Calculated properties

Task: estimate the LAK on r2SCAN geometries result for an O atom (bonded to 4 In; 3.10 Å from the defect) at interstitial H (charge -1; as a hydroxyl; nearest metals In at 2.5 Å, In at 2.7 Å, In at 2.9 Å, In at 2.9 Å and In at 3.1 Å) in amorphous In2O3 (remark: such values missed their lab check; a learned potential made the glass; the structure isn't a minimum in HSE06; it may ionize in a larger cell; metals trap two of the electrons, and in HSE06 such forms are almost never as stable as charge +1).
Answer: quadrupole coupling C_Q of ¹⁷O -2.88 MHz

Task: estimate the HSE06 on r2SCAN geometries result for an O atom (bonded to 1 Ga and 3 Zn at 1.85 to 2.45 Å) in amorphous In-Ga-Zn-O (In:Ga:Zn = 1:3:6) (no defects, quench #8) (remark: such values missed their lab check; a learned potential made the glass).
Answer: quadrupole coupling C_Q of ¹⁷O 2.70 MHz